C [Fd-3m, no. 227], in uniaxial strain normal to (100), lateral lattice held; r2SCAN meta-GGA (remark: past the first instability in r2SCAN); distance between the C-C neighbours that the load stretches most (at 33% tensile strain): 1.727 Å; distance between the C-C neighbours that the load stretches most (at 36% tensile strain): 1.745 Å; distance between the C-C neighbours that the load stretches most (at 39% tensile strain): 1.764 Å; distance between the C-C neighbours that the load stretches most (at 42% tensile strain): 1.783 Å; distance between the C-C neighbours that the load stretches most (at 45% tensile strain): 1.802 Å